compound & case & theory & lowest Wiberg bond order from Sc to F & highest Wiberg bond order from Sc to F & Wiberg bond order from Sc to hydroxide & lowest Wiberg bond order from Sc to water & highest Wiberg bond order from Sc to water \\
\hline
aqueous [ScF3(OH)(H2O)2]⁻ & distorted octahedral, singlet & ωB97M-V/SMD//B3LYP-D4 with no outer waters & 0.52 & 0.59 & 0.68 & 0.23 & 0.24 \\